YRhAu2 (space group I4/mmm) by DFT-r2SCAN -> magnitude of the Au quadrupole coupling constant 73.0 MHz, highest Au NQR frequency 36.5 MHz
Au1 Cu1 Ga2 Te4 (space group I-42m, no. 121) by r2SCAN+rVV10 -> magnitude of the Au quadrupole coupling constant 17.3 MHz, highest Au NQR frequency 8.63 MHz
Cr1 Ir2 Mn1 (space group P4/mmm, no. 123) by DFT-r2SCAN -> magnitude of the Mn quadrupole coupling constant 3.20 MHz, highest Mn NQR frequency 0.961 MHz, iridium electric field gradient (Vzz) 8.47 ×10²¹ V/m², η of the EFG at Ir 0.24, magnitude of the Ir quadrupole coupling constant 167 MHz, highest Ir NQR frequency 84.4 MHz
RbAuPuS3 (space group Cmcm) by r2SCAN+rVV10 -> magnitude of the Au quadrupole coupling constant 295 MHz, highest Au NQR frequency 149 MHz
CaAuScSe3 (space group P21/m) by DFT-r2SCAN -> magnitude of the Au quadrupole coupling constant 259 MHz, highest Au NQR frequency 130 MHz
Cs2AuF4 (space group P4/mmm) by DFT-r2SCAN -> magnitude of the Au quadrupole coupling constant 307 MHz, highest Au NQR frequency 154 MHz
La3 Pb3 Pd1 Pt2 (space group P-62m, no. 189) by DFT-r2SCAN -> magnitude of the Pd quadrupole coupling constant 4.74 MHz, highest Pd NQR frequency 1.42 MHz, platinum electric field gradient (Vzz) 33.6 ×10²¹ V/m², η of the EFG at Pt 0.00
BaIr2GaGe (space group I4mm) by DFT-r2SCAN -> magnitude of the Ir quadrupole coupling constant 259 MHz, highest Ir NQR frequency 130 MHz
Ir1 Ni4 V1 (space group C2/m, no. 12) by DFT-r2SCAN -> magnitude of the Ir quadrupole coupling constant 169 MHz, highest Ir NQR frequency 89.5 MHz
Sr2IrPd3Sn4 (space group P-4m2) by DFT-r2SCAN -> magnitude of the Ir quadrupole coupling constant 74.0 MHz, highest Ir NQR frequency 37.0 MHz
Cs1 Ir1 O6 Po1 (space group Imma, no. 74) by DFT-r2SCAN -> magnitude of the Ir quadrupole coupling constant 136 MHz, highest Ir NQR frequency 73.7 MHz, η of the EFG at Po 0.30
Cr2 Ir1 Rh6 (space group C2/m, no. 12) by DFT-r2SCAN -> magnitude of the Ir quadrupole coupling constant 142 MHz, highest Ir NQR frequency 71.3 MHz
Ba1 H9 Os1 (space group P63/mmc, no. 194) by DFT-r2SCAN -> magnitude of the Os quadrupole coupling constant 45.7 MHz, highest Os NQR frequency 22.9 MHz
Ni2 Pd1 Pt1 (space group Cmmm, no. 65) by DFT-r2SCAN -> magnitude of the Pd quadrupole coupling constant 14.7 MHz, highest Pd NQR frequency 4.01 MHz, platinum electric field gradient (Vzz) 4.85 ×10²¹ V/m², η of the EFG at Pt 0.19
Sr2IrAuN (space group P4/mmm) by DFT-r2SCAN -> magnitude of the Ir quadrupole coupling constant 1127 MHz, highest Ir NQR frequency 564 MHz, gold electric field gradient (Vzz) -5.90 ×10²¹ V/m², η of the EFG at Au 0.00, magnitude of the Au quadrupole coupling constant 78.0 MHz, highest Au NQR frequency 39.0 MHz
Au4 Sc2 Zn5 (space group Fmmm, no. 69) by DFT-r2SCAN -> magnitude of the Au quadrupole coupling constant 76.2 MHz, highest Au NQR frequency 38.8 MHz